Computed values

IrNi3Cu4 [Cmm2]
functional: HSE06
density of states N(E) averaged over approximately EF ± 0.2 eV: 0.286 states/eV per atom
degree of spin polarisation around EF: -6.74 %
maximum site-projected spin moment: 1.033 μ_B

RuSb [#62]
functional: r²SCAN
largest Sb–ligand distance in the first coordination shell: 2.728 Å